rock salt NbC, In at infinite dilution by DFT-r2SCAN → ΔH_sol(In on Nb site) 3.54 eV, enthalpy of solution of In substituting for Nb at the solubility limit 3.54 eV, In_Nb defect relaxation volume ΔV_rel 4.0 Å³, In–vacancy binding energy for In on the Nb site 0.75 eV
BaMgO₂(10-12) surface (P3₁21) by band alignment in G0W0 (on r²SCAN's bands) (remark: about 1.5 eV more on a face of like energy) → G0W0 ionization potential of the most stable surface 5.25 eV, E_vac − E_CBM (G_0W_0) -0.24 eV